Q: What does r²SCAN with HSE06 band edges give for the point defect Va_Nb in Aurivillius-phase strontium bismuth niobate in No. 36?
A: The zero-phonon line for electron capture in charge state -1 is 1.96 eV, the Franck–Condon shift for electron capture at charge -1 is 1.34 eV, the ⟨ħω⟩ (e⁻ capture, initial q = -1) is 103 meV and the classical barrier height E_b for radiationless electron capture at defect charge -1 is 0.07 eV.